Simulation summary

Crystal, Space group, System, Theory, Remark, Result
AlN, -, "complex of a Zr dopant on an Al site and a native N interstitial (Zr_Al–Nᵢ), charge +1, spin 1/2, about C1 symmetry, nucleus: N with 1 N at 1.34 Å, 2 Al at 1.87 to 1.91 Å and 1 Zr at 2.16 Å, part of the defect, 1.34 Å from the atom with the most spin", HSE06, "the sign means little, as η is near 1", ¹⁴N nuclear quadrupole coupling constant -3.06 MHz; η_Q 0.98
h-BN, P63/mmc, "Al on B's site next to a vacancy of N, at the measured lattice, charge 0, spin 1/2, about C2 symmetry, nucleus: N with 3 B at 1.45 Å, 3.13 Å from the atom with the most spin, mean of 2 alike", r2SCAN on HSE06 geometries, -, ¹⁴N nuclear quadrupole coupling constant -0.02 MHz; Voronoi atomic spin population ρ 0.011 electrons
GaN, -, "complex of a Zn dopant on a Ga site and a Zn dopant on a Ga site (ZnGa–ZnGa), charge 0, spin 1, about Cs symmetry, nucleus: N with 3 Ga at 1.92 to 1.94 Å and 1 Zn at 2.02 Å, 3.21 Å from the atom with the most spin, mean of 2 alike", PBEsol on HSE06 geometries, "probably depends on the cell's size; the sign means little, as η is near 1", ¹⁴N nuclear quadrupole coupling constant 0.23 MHz